First-principles data

amorphous InGaZnO4, O atom (bonded to 2 Ga and 1 Zn at 1.84 to 1.98 Å) (the higher in coupling of 2 such), defect-free, quenched sample 7 by LAK on r2SCAN geometries (remark: such values missed their lab check; a learned potential made the glass) => C_Q (e²qQ/h) of ¹⁷O 5.74 MHz